Calculations on Zn4SiGe3N8 (P1, No. 1) with HSE06 hybrid DFT (remark: doubtful: it includes the strain energy of another functional's geometry) yield an energy of mixing from ZnSiN2 and ZnGeN2 in the Pna21 structure of 3.694 meV/atom.
Calculations on Zn4Si3GeN8 (P1, No. 1) with HSE12s (remark: doubtful: it includes the strain energy of another functional's geometry) yield an energy of mixing from ZnSiN2 and ZnGeN2 in the Pna21 structure of 3.861 meV/atom.